Task: estimate the HSE06 result for an N dangling bond (backed by two Ga and one Al) near the interface of Si₃N₄ on the polar faces of Al₀.₂₅Ga₀.₇₅N (depth 1.0 Å in the Al₀.₂₅Ga₀.₇₅N, N-polar (000-1) face against Si₃N₄, interface 2) (remark: one site in one model; a metastable level; the defect moves or rebonds away from this site; a nearby site is lower; a lower state of another sort isn't counted; this method failed its lab check on Si and SiC; includes rebonding).
Answer: E_T,vert(0→-1) − E_V(Al₀.₂₅Ga₀.₇₅N) 2.18 eV, E_T,vert(-1→0) − E_V(Al₀.₂₅Ga₀.₇₅N) 0.80 eV and configuration coordinate displacement ΔQ for the 0/-1 transition 5.0 amu^½ Å

Q: What does HSE06 give for V_N defect in the interface region of Al₂O₃ on Al₀.₂₅Ga₀.₇₅N(0001) (depth 4.0 Å in Al₀.₂₅Ga₀.₇₅N from interface 1 (Ga-polar (0001) Al₀.₂₅Ga₀.₇₅N/Al₂O₃), site with 2 Al and 2 Ga neighbours) (remark: one site in one model; this method missed its lab check)?
A: The E_T,vert(0→-1) − E_V(Al₀.₂₅Ga₀.₇₅N) is 4.28 eV, the relaxation energy after the vertical transition from charge 0 to -1 is 0.72 eV, the E_T,vert(-1→0) − E_V(Al₀.₂₅Ga₀.₇₅N) is 2.77 eV, the relaxation energy after the vertical transition from charge -1 to 0 is 0.80 eV and the configuration coordinate displacement ΔQ for the 0/-1 transition is 2.5 amu^½ Å.